cubic HfAg$_2$Zn [Fm$\bar{3}$m] / DFT-r2SCAN / theoretical band gap: 0.00 eV
Cs2MgV3F12 [C2/m] / DFT-HSE06 / theoretical band gap: 0.00 eV
CsMoBr6 [C2/c] / DFT-HSE06 / theoretical band gap: 0.92 eV
RbSr2USe5 [Immm] / DFT-HSE06 / theoretical band gap: 1.49 eV
tetragonal Ag$_2$FeSnS$_4$ [I$\bar{4}$2m] / GW (G₀W₀@r²SCAN) / theoretical band gap: 0.64 eV
Cs2AcBiS4 [P2/m] / DFT-HSE06 / theoretical band gap: 2.51 eV
KSrRhCl6 [P-31c] / DFT-HSE06 / theoretical band gap: 3.67 eV
tetragonal Ca$_2$Ag$_3$Zn$_4$Al [P$\bar{4}$m2] / DFT-r2SCAN / theoretical band gap: 0.00 eV
CoRuSe4 [P21/c] / DFT-HSE06 / theoretical band gap: 0.00 eV
PbNiCo3O8 [C2/m] / DFT-HSE06 / theoretical band gap: 1.26 eV
cubic Sc$_6$Cu$_7$Zn$_{16}$ [Fm$\bar{3}$m] / DFT-r2SCAN / theoretical band gap: 0.00 eV
triclinic Mg$_{10}$FeO$_{11}$ [P$\bar{1}$] / DFT-HSE06 / theoretical band gap: 3.74 eV